* C32H28N10O4S2 (P-1): r2SCAN+rVV10 shifted to the HSE06 gap real part of the refractive index at 589 nm with the electric field 41° off the b axis 1.77, refractive index n for 589 nm light polarised at 39° to the c axis 1.83, index of refraction at 46° to the a-axis for a wavelength of 589 nm 2.10
* Pd(AsF6)2 (P-1): r2SCAN+rVV10 shifted to the HSE06 gap refractive index n for 589 nm light polarised at 28° to the c axis 1.50, index of refraction at 30° to the a-axis for a wavelength of 589 nm 1.57, real part of the refractive index at 589 nm with the electric field 56° off the b axis 1.60
* La2AgCuO2Se2 (P-4m2): r2SCAN shifted to the HSE06 gap RI at 589 nm (polarization ⊥ c) 2.78, refractive index at 589 nm for light polarized along c 2.71
* SrPdP2O7 (No. 74): r2SCAN shifted to the HSE06 gap n (E ∥ a, λ = 589 nm) 1.74, refractive index for 589 nm light polarised parallel to the b-axis 1.80, refractive index at 589 nm for light polarized along c 1.84
* Rb3Ba2NpTe6 (No. 12): r2SCAN+rVV10 shifted to the HSE06 gap index of refraction at 10° to the a-axis for a wavelength of 589 nm 2.03, refractive index for 589 nm light polarised parallel to the b-axis 2.22, refractive index n for 589 nm light polarised at 28° to the c axis 2.84
* Gd3CI3 (No. 11): r2SCAN+rVV10 shifted to the HSE06 gap refractive index for 589 nm light polarised parallel to the b-axis 1.68, refractive index n for 589 nm light polarised at 27° to the c axis 2.05, index of refraction at 25° to the a-axis for a wavelength of 589 nm 2.90
* C16H40As2N2Se6 (No. 2): r2SCAN+rVV10 shifted to the HSE06 gap real part of the refractive index at 589 nm with the electric field 34° off the b axis 1.81, index of refraction at 11° to the a-axis for a wavelength of 589 nm 2.09, refractive index n for 589 nm light polarised at 30° to the c axis 2.30
* InGa2Te3 (No. 12): r2SCAN+rVV10 shifted to the HSE06 gap refractive index n at 589 nm for polarisation normal to (100) 3.45, refractive index for 589 nm light polarised parallel to the b-axis 3.49, refractive index at 589 nm for light polarized along c 3.61
* C10H9N3O4 (No. 2): r2SCAN+rVV10 shifted to the HSE06 gap real part of the refractive index at 589 nm with the electric field 21° off the b axis 1.59, index of refraction at 38° to the a-axis for a wavelength of 589 nm 1.93, refractive index n for 589 nm light polarised at 31° to the c axis 2.07
* LaInSe2 (No. 166): r2SCAN+rVV10 shifted to the HSE06 gap RI at 589 nm (polarization ⊥ c) 3.21, refractive index at 589 nm for light polarized along c 3.41
* Cs3TbTm2Se6 (No. 12): r2SCAN+rVV10 shifted to the HSE06 gap refractive index n for 589 nm light polarised normal to (001) 2.36, refractive index for 589 nm light polarised parallel to the b-axis 2.45, n (E ∥ a, λ = 589 nm) 2.45
* CsMgVCl6 (C2): r2SCAN+U+rVV10 shifted to the HSE06 gap refractive index n for 589 nm light polarised at 37° to the c axis 1.69, real part of the refractive index at 589 nm with the electric field 4° off the b axis 1.71, index of refraction at 38° to the a-axis for a wavelength of 589 nm 1.71
* ordered W0.5Mo0.5Se2 (No. 187): r2SCAN+rVV10 shifted to the HSE06 gap RI at 589 nm (polarization ⊥ c) 4.67, refractive index at 589 nm for light polarized along c 3.33
* CaAgGaF6 (P-31c): r2SCAN shifted to the HSE06 gap RI at 589 nm (polarization ⊥ c) 1.50, refractive index at 589 nm for light polarized along c 1.48
* CaAuBr4 (No. 14): r2SCAN+rVV10 shifted to the HSE06 gap refractive index for 589 nm light polarised parallel to the b-axis 2.27, refractive index n for 589 nm light polarised at 16° to the c axis 2.38, index of refraction at 44° to the a-axis for a wavelength of 589 nm 2.48
* AlNbO4 (No. 60): r2SCAN shifted to the HSE06 gap n (E ∥ a, λ = 589 nm) 2.33, refractive index for 589 nm light polarised parallel to the b-axis 2.19, refractive index at 589 nm for light polarized along c 2.24